| Formula | Case | Theory | Remark | Result |
|---|---|---|---|---|
| a (001) superlattice of anatase TiO2 and SiO2 | 5 and 1 cation planes in turn, stress-free, space group I-4m2, the ideal anatase cell's axes a ≤ b, single domain at 0 K and fixed strain | PBEsol | the same calculation in r2SCAN+rVV10 missed its lab check; functionals give different space groups | average static dielectric constant 32.0; zero-frequency relative permittivity along the layer normal 19.4; static dielectric constant along a 38.4; zero-frequency dielectric constant for E ∥ b 38.4; static permittivity εc 19.4 |
| NaCl-type MgO supercell (16 f.u.) with 2 Y substituting for Mg and 1 Mg vacancy | minimum-energy configuration among those sampled, fully optimized, C2 symmetry, a ≤ b ≤ c in pseudocubic notation, monodomain, clamped-cell response at 0 K | LDA | the same calculation in r2SCAN+rVV10 missed its lab check; r2SCAN+rVV10 misses the rise in permittivity seen in real (Be,Mg)O films | average static dielectric constant 12.9; static dielectric constant along a 11.5; zero-frequency dielectric constant for E ∥ b 13.6; static permittivity εc 13.6 |